Calculated properties

compound & case & functional & remark & segregation energy from the same sort of site in bulk CuAl2 (negative if bound) (most stable site) [eV] \\
\hline
Cu substituting for Al at the Σ5 (310)[001] symmetric tilt grain boundary in θ-CuAl2 & 1.1 solute atoms per nm² & DFT (r2SCAN) & not checked against measurements; may include another fault beside the boundary & -0.58 \\